Crystal; Space group; System; Functional; Remark; Highest optical phonon frequency at Γ [1/cm]
ordered W0.5Mo0.5S2; P-6m2, No. 187; +0.5% biaxial strain in the (0001) plane; PBE+D3(BJ); without LO-TO splitting; 464
SnPt2S6; P-3m1; -; rev-vdW-DF2; without LO-TO splitting; 345